Computed values

clean α-Al$_{2}$O$_{3}$(1$\bar{1}$02) with an adsorbed H atom, coverage of 0.82 nm⁻²
functional: RPBE-D3//r2SCAN+rVV10
remark: not checked against measurements
E$_{ad}$ (negative values indicate attraction to the surface): -0.81 eV
adsorption energy E$_{ads}$, with ½ E(H$_{2}$) as the adsorbate reference: 1.48 eV

CF3 adsorbed on amorphous SiO2 with 4.1 OH per nm², coverage 0.69 per nm², intact
functional: r2SCAN+rVV10
remark: this method missed its lab check; one small patch, and a learned potential made the glass; the surface is metastable, as it has a lower form; at best metastable, as a reacted form is lower in r2SCAN+rVV10
E$_{ad}$ (negative values indicate attraction to the surface): -0.36 eV

H$_{2}$* on PhEt-covered Ru(0001) (1.9 PhEt nm⁻²), 1.59 nm² cell, PhEt: ethylbenzene
functional: RPBE//rev-vdW-DF2
remark: the same calculation in rev-vdW-DF2 missed its lab check on clean surfaces; an adsorbed state may be short-lived
adsorption energy, with more negative values meaning stronger binding: -0.07 eV

EtSH adsorbed on β-Si3N4(0001) with 6.0 NH2 and 6.0 NH per nm², undissociated, 0.67 molecules/nm²
functional: r2SCAN+rVV10
remark: not checked against measurements
E$_{ad}$ (negative values indicate attraction to the surface): -0.43 eV

HfCl4 adsorbed on Si(100)-(2×1), with one H on each dimer atom, coverage 0.85 per nm², intact
functional: RPA@PBEsol//r2SCAN+rVV10
remark: not checked against measurements
E$_{ad}$ (negative values indicate attraction to the surface): -0.39 eV

tBuOH adsorbed on bare monoclinic HfO2(-111), undissociated, 0.76 molecules/nm²
functional: ωB97M-V//r2SCAN+rVV10
remark: at best metastable, as a reacted form is lower in r2SCAN+rVV10
E$_{ad}$ (negative values indicate attraction to the surface): -1.74 eV

MoO$_{2}$Br$_{2}$(ads) on CH$_{3}$-precovered Mo(110) with a CH$_{3}$ areal density of 7.1 × 10^14 cm⁻², in-plane cell area 1.12 nm²
functional: optB88-vdW//rev-vdW-DF2
remark: the same calculation in rev-vdW-DF2 missed its lab check on clean surfaces
adsorption energy, with more negative values meaning stronger binding: -3.05 eV